| Crystal | Case | Functional | Remark | Result |
|---|---|---|---|---|
| α-cristobalite SiO2(101) with 4.9 single silanols per nm² | reaction O-InMe2* + OH → O-InMe(OH)* + Me (ligand's substitution by a radical; following O-H* + InMe3 → O-InMe2* + CH4; the grafted In is bonded to one O and one OH of the surface), 1.63 nm² cell | HSE06-D3(BJ)//r²SCAN+rVV10 | not checked against measurements; an electron probably moves, or a bond changes, on adsorption; the surface has already gained unpaired spins | adsorption energy before reaction (negative if bound) -1.42 eV |
| Si(111), with one H on each top Si atom | etch step F2(g) → F (on a further Si) + F (on the site's own Si), with the surface's Si-Si (the named bond) and Si-Si parted, and Si-H formed (the first reaction of F2 near the Si-Si back bond of (*Si)2SiF2; once the site has reacted with 1 HF), 1.15 nm² cell | HSE06-D3(BJ)//r²SCAN+rVV10 | not checked against measurements | adsorption energy before reaction (negative if bound) -0.04 eV; reaction energy (from the separated reactants to the product) -5.85 eV |
| fluorine-terminated germanium (110) with one Ge-F bond per top-layer atom | etch step (*Ge)GeF3 + H2O(g) → *GeH + GeF3(OH)(g) (H2O breaking the last Ge-Ge back bond; once the site has reacted with 2 F2), periodic slab with a lateral area of 1.36 nm² | r²SCAN+rVV10 | not checked against measurements | adsorption energy before reaction (negative if bound) -0.81 eV |
| NH2/NH-terminated a-Si3N4 (4.3 NH2 nm⁻², 4.3 NH nm⁻²) | etch step (*N)SiF3 + HF(g) → *NH + SiF4(g) (HF breaking the last Si-N back bond, with a neighbouring group of the surface as the proton's relay; once the site has reacted with 2 HF; the site also has a dative bond to *NH2), Si site, nearest neighbors before the step: F 1.61 Å, F 1.61 Å, F 1.63 Å, N 1.73 Å, N 2.15 Å, bond broken: 1.73 Å, cell area: 1.16 nm² | HSE06-D3(BJ)//r²SCAN+rVV10 with a ωB97M-V cluster correction | not checked against measurements; one patch of a glass that a learned potential made; one site of one small amorphous model; the surface is metastable, as it has a lower form | adsorption energy before reaction (negative if bound) -0.85 eV |